Calculations on Ti₂Si₂N₄SO (space group Cm, monoclinic) ((001) biaxial strain, ε = -0.5%) with MACE-MPA-0+D3(BJ) (machine-learned potential) yield a volume of 12.9 Å^3/atom. Calculations on C1b CoMnSb with LDA yield a calculated VBM–CBM gap of 0.00 eV. Calculations on In₂Sc₃N₅ (space group I4/mmm, tetragonal) ((001) biaxial strain, ε = +1%) with r2SCAN+D3(BJ) (remark: without LO-TO splitting) yield a highest Γ-point phonon frequency of 657 cm-1. With PBEsol, we obtain for half-Heusler NiHfSi ((001) biaxial strain, ε = -1.5%) a calculated smallest direct gap of 0.980 eV. Calculations on an isolated sheet of SnVSe₄ (uniaxial strain of +2% in the sheet plane, transverse to the shortest primitive vector, no Poisson relaxation) with WC yield an electronic DOS in a window of about ±0.2 eV centered on the Fermi energy of 0.461 states/eV per atom. With PBEsol, we obtain for Zn₂MgO₃ (space group P3m1, trigonal) (remark: doubtful: it includes the strain energy of another functional's geometry) an E_f of -1.89 eV/atom. Calculations on SnHfMg₄O₈ (space group P2/m, monoclinic) with SevenNet-l3i5 (machine-learned potential) yield an E_f of -2.61 eV/atom. With r²SCAN, we obtain for ZrNbO4 (space group P-4m2) (+1.5% biaxial strain in the (001) plane) a volume of 11.2 Å^3/atom. Calculations on Zr₂SrCaO₆ (space group Cmmm, orthorhombic) with MACE-MPA-0+D3(BJ) (machine-learned potential) yield an E_f of -3.44 eV/atom. Calculations on MoTiS₄ (space group P2/m, monoclinic) (using the WMoS₄ cell parameters) with LDA yield an electronic DOS in a window of about ±0.2 eV centered on the Fermi energy of 0.504 states/eV per atom. Calculations on B2 PdTi with PBE yield an E_f of -0.46 eV/atom. Calculations on H₂HgSnO₄ (space group Pmc2₁, orthorhombic) ((001) biaxial strain, ε = +2%) with r²SCAN yield a d_max from Hg to its first coordination shell of 2.616 angstrom and a strain along the (001) plane normal of -1.959 %. With PBEsol, we obtain for CuInO (space group Cmme, orthorhombic) a volume of 17.1 Å^3/atom. With MACE-MPA-0 (machine-learned potential), we obtain for NiHfSi₂ (space group P4/mmm, tetragonal) a bulk elastic modulus of 175 GPa. Calculations on Ga₃PAs₂ (space group Pmm2, orthorhombic) with HSE06@PBE yield a calculated VBM–CBM gap of 1.74 eV. With PBEsol, we obtain for AuCsSe (space group Cmcm, orthorhombic) ((001) biaxial strain, ε = +0.75%) a d_max from Se to its first coordination shell of 2.423 angstrom and a strain along the (001) plane normal of -0.556 %.